[r2SCAN] interstitial H at the Al3Sc(111)/Ti(0001) coincidence interface, one solute atom per 0.87 nm², matched at 1:4 surface cells, rotated by 0°, Ti strained by -1.6% and -1.6% (remark: not checked against measurements; an idealized interface, with no sites tried inside the Ti; the conductor would break within itself first): free-surface segregation energy from an interstitial site in bulk Al3Sc (negative if bound) (solute on the Ti fracture surface) = -1.92 eV
[LAK on r2SCAN geometries] amorphous phase of In-Ga-Zn-O with 2:2:1 cation stoichiometry, O atom (bonded to 2 Ga and 1 Zn at 1.84 to 2.00 Å), defect-free, quenched sample 3 (remark: such values missed their lab check; a learned potential made the glass): ¹⁷O quadrupole coupling constant (C_Q) = 3.97 MHz
[CCSD(T)//ωB97X-D3(BJ)] gaseous BrF2, name: bromine difluoride (remark: not checked against measurements): IE_v = 12.01 eV, adiabatic IE = 10.42 eV, vertical electron affinity EA_v = 3.70 eV, adiabatic electron affinity = 4.59 eV, vertical photodetachment energy of the anion = 4.84 eV
[PBEsol ΔSCF on r2SCAN+rVV10 geometries] α-cristobalite SiO2(101) slab with single (Q3) silanols at a coverage of 4.9 nm⁻², F atom (in C2F3O2; bonded to C; one of 3 alike) of the adsorbed product of the step OH* + CF3COOH → O2CCF3* + H2O, coverage 0.61 per nm² (remark: not checked against measurements; the product may have lower forms): F 1s binding energy shift relative to F bonded to C in gas-phase CF3COOH = -0.52 eV
[r2SCAN] amorphous phase of In-Ga-Zn-O with 2:1:1 cation stoichiometry, Ga atom (bonded to 5 O at 1.86 to 2.03 Å), defect-free, quenched sample 4 (remark: such values missed their lab check; a learned potential made the glass): quadrupole interaction constant C_Q of the ⁷¹Ga nucleus = -6.3 MHz, quadrupole asymmetry parameter η = 0.45
[transition-state theory on rev-vdW-DF2//r2SCAN+rVV10] clean (0001) surface of cobalt, reaction [C5H14NSi]* + Ru(EtCp)2 → EtCp* + [C5H14NSi]Ru(EtCp)* (Ru(EtCp)2 = bis(ethylcyclopentadienyl)ruthenium) at a full inhibitor layer of (dimethylamino)trimethylsilane (bound by SiMe3(NMe2) → SiC5H14N* + ½ H2; 2.0 per nm²), 1.47 nm² cell, gas at 10 Pa (remark: not checked against measurements; a structure isn't fully relaxed; from a constrained structure, not a true saddle; with estimated vibrations): base-10 logarithm of the unimolecular rate constant from the adsorbed state in s⁻¹ at 250 °C = -14.0
[r2SCAN+rVV10] tetragonal (P42/nmc) HfO2 with Y on 12.5% of the cation sites and compensating vacancies on 3.12% of the O sites, with the dopants filling adjacent cation planes in turn, normal to the polar phase's a axis, stress-free, Hf28Y4O62 cell (remark: not checked against measurements; the tetragonal cell is distorted, and is tetragonal only on average): bulk modulus (Voigt–Reuss–Hill average) = 214 GPa, GH = 87 GPa
[rev-vdW-DF2] atomic Cl adsorbed on bare Ni(111), coverage 1.20 per nm² (remark: the same calculation in r2SCAN+rVV10 missed its lab check): ΔE_ads (negative means binding) = -3.66 eV, adsorption energy referenced to half a gas-phase Cl2 molecule = -2.24 eV
[optB88-vdW//rev-vdW-DF2] P2* ⟶ 2 P* on Mo3Si(110) with Si termination (remark: the same calculation in rev-vdW-DF2 missed its lab check; a bond is so stretched that an adsorbate may be little more than its pieces): reaction barrier measured from the adsorbed reactant = 0.24 eV
[r2SCAN] Pca21-phase Hf0.5Zr0.5O2 doped with 6.25% Y and 3.12% Ti (cation-site basis) and containing 1.56% compensating O vacancies (O-site basis), stress-free, one quasi-random Zr15Hf14Y2TiO63 cell, single domain, axis 1 the long one and 3 along the polarization as counted from fluorite (remark: not checked against measurements): 33 component of the piezoelectric stress tensor e = -1.25 C/m², 31 component of the piezoelectric stress tensor e = -2.02 C/m², 32 component of the piezoelectric stress tensor e = -1.63 C/m², 15 component of the piezoelectric stress tensor e = -0.24 C/m², 24 component of the piezoelectric stress tensor e = 0.71 C/m²
[ωB97M-V//ωB97X-D3(BJ)] the gas-phase dissociative electron attachment e⁻ + PH2(SiH3) → PH2⁻ + SiH3 (remark: not checked against measurements): minimum energy thermochemically required for the reaction at 0 K = 1.83 eV
[r2SCAN+rVV10] substrate-free HfO2 film 8 cation layers thick, cut parallel to the (100) plane of the tetragonal P42/nmc crystal, indexed on a 3.6 × 3.6 × 5.2 Å cell, at -1.5% biaxial strain, bare (remark: not checked against measurements; the film left that phase as it relaxed, and what it became depends on the search): CN_eff (cation layer 1 from the surface, two-face average) = 5.7, CN_eff (cation layer 2 from the surface, two-face average) = 6.7, CN_eff (cation layer 3 from the surface, two-face average) = 6.5, CN_eff (cation layer 4 from the surface, two-face average) = 6.6